Simulation summary

At the r2SCAN+rVV10 level, rhombohedral bismuth magnesium aluminum telluride (BiMg$_7$AlTe$_7$) in R3m, No. 160 shows a magnetic moment per atom of 0.00 μ_B/atom.
At the r2SCAN+rVV10 level, orthorhombic CsRbSn$_2$I$_4$Br$_2$ in Pmc2$_1$, No. 26 shows a magnetic moment per atom of 0.00 μ_B/atom.
According to r2SCAN+U, rhombohedral aluminum molybdenum oxide (AlMoO$_3$) in R$\bar{3}$, No. 148 has a magnetic moment per atom of 0.00 μ_B/atom.
At the DFT-r2SCAN level, orthorhombic barium ruthenium oxide (Ba$_4$Ru$_3$O$_{10}$) in Cmce, No. 64 shows a magnetic moment per atom of 0.00 μ_B/atom.
According to DFT-r2SCAN, trigonal cesium scandium telluride (CsSc$_3$Te$_4$) in P$\bar{3}$m1, No. 164 has a magnetic moment per atom of 0.00 μ_B/atom.
At the DFT-r2SCAN level, cubic ruthenium zinc telluride (Ru$_2$ZnTe) in Fm$\bar{3}$m, No. 225 shows a magnetic moment per atom of 0.00 μ_B/atom.
At the r2SCAN+rVV10 level, trigonal copper scandium sulfide (CuScS$_2$) in P3m1, No. 156 shows a magnetic moment per atom of 0.00 μ_B/atom.
At the r2SCAN+rVV10 level, rhombohedral lithium lanthanum iron oxide (LiLa$_2$FeO$_6$) in R$\bar{3}$, No. 148 shows a magnetic moment per atom of 0.00 μ_B/atom.
At the r2SCAN+rVV10 level, orthorhombic protactinium vanadium oxide (PaVO$_5$) in Pnma, No. 62 shows a magnetic moment per atom of 0.00 μ_B/atom.
According to DFT-r2SCAN, HfZr2TiSi6Se2 in Pmma has a magnetic moment per atom of 0.00 μ_B/atom.
At the r2SCAN+rVV10 level, monoclinic magnesium cadmium telluride (Mg$_2$CdTe$_3$) in Cc, No. 9 shows a magnetic moment per atom of 0.00 μ_B/atom.
According to DFT-r2SCAN, tetragonal calcium oxide (CaO) in P4/mmm, No. 123 has a magnetic moment per atom of 0.00 μ_B/atom.
According to DFT-r2SCAN, CdMnSiO5 in C2/c has a magnetic moment per atom of 0.00 μ_B/atom.
At the DFT-r2SCAN level, orthorhombic magnesium beryllium fluoride (MgBeF$_4$) in Cmcm, No. 63 shows a magnetic moment per atom of 0.00 μ_B/atom.
According to DFT-r2SCAN, orthorhombic barium silicide (Ba$_3$Si$_4$) in Cmcm, No. 63 has a magnetic moment per atom of 0.00 μ_B/atom.
At the DFT-HSE06 level, K3Mg3H2F7 in P4/mmm shows a magnetic moment per atom of 0.00 μ_B/atom.